Calculated properties

CdBe4S2Se3 (I-4m2, no. 119) by DFT-PBEsol => theoretical bandgap energy 1.97 eV
mitrofanovite Pt3Te4 (R-3m), at 0.5 GPa by DFT-r2SCAN => relative volume change -1.174 %
IrAlO4 (I4_1md, no. 109), -1% uniaxial strain along [110] by DFT-r2SCAN => volume 9.8 Å^3/atom
TiNi6Al (Pmm2), on the lattice of TiCu6Al by DFT-r2SCAN => reflectance at 589 nm 62.15 %, n(589 nm) 3.406, imaginary part of the refractive index at 589 nm 4.072, n(193 nm) 1.292, imaginary part of the refractive index at 193 nm 2.094